{"compound": "reaction MoCp(CO)2(NO)(g) + 14/5 CH3OH(g) → Mo(s) + 3/5 CpH(g) + 29/5 HCHO(g) + HCN(g)", "method": "ωB97M-V with measured sublimation enthalpies", "remark": "this method missed its lab check", "enthalpy of reaction at 298 K [eV]": 3.06}
{"compound": "reaction 1/2 [RuF5]2(g) + 5/2 HCOOH(g) → Ru(s) + 5/2 CO2(g) + 5 HF(g)", "method": "ωB97M-V with measured sublimation enthalpies", "remark": "this method missed its lab check", "enthalpy of reaction at 298 K [eV]": -5.02}
{"compound": "reaction Rh(acac)3(g) + 12 O2(g) → Rh(s) + 15 CO2(g) + 21/2 H2(g)", "system": "acac: acetylacetonate", "method": "ωB97M(2) with measured sublimation enthalpies", "remark": "the same calculation in ωB97M-V missed its lab check", "enthalpy of reaction at 298 K [eV]": -48.84}
{"compound": "reaction Ir(CH2CHCH2)3(g) + 3/2 H2(g) → Ir(s) + 3 CH3CHCH2(g)", "method": "ωB97M(2) with measured sublimation enthalpies", "remark": "the same calculation in ωB97M-V missed its lab check", "enthalpy of reaction at 298 K [eV]": -1.24}